DFT results

| Compound | Case | Theory | Remark | Result |
|---|---|---|---|---|
| low-density a-InGaZnO4 (ρ = 5.24 g/cm³) | O atom (neighbours Zn at 1.90 Å (which has 3 O), Ga at 1.96 Å (5 O), In at 2.23 Å (5 O), In at 2.49 Å (5 O); 3.26 Å from the defect) at an O vacancy (charge +2; the missing O was bonded to 1 Ga and 2 Zn; nearest metals Zn at 2.1 Å, Zn at 3.1 Å, Zn at 3.3 Å, Zn at 3.4 Å and In at 3.4 Å) | LAK ΔSCF on r2SCAN geometries | not checked against measurements; a learned potential made the glass; includes a lasting rearrangement of the glass; without the cell's charged background, about 0.2 eV higher per unit of positive charge | O 1s core-level shift (CLS) from the mean O binding energy in the pristine film 0.39 eV |
| α-cristobalite SiO2(101) surface with 4.9 single silanol groups per nm² | O atom (in C2H6GaO; bonded to H and Ga; accepting an H bond from O) of the adsorbed product of the step O-GaEt2* + H2O → O-GaEt(OH)* + C2H6 (earlier: GaEt3 binds at O-H and loses Et as C2H6), θ = 0.61 nm⁻² | PBEsol ΔSCF on r2SCAN+rVV10 geometries | not checked against measurements; the product may have lower forms | O 1s CLS relative to O coordinated to 2 H in an isolated H2O molecule -2.22 eV |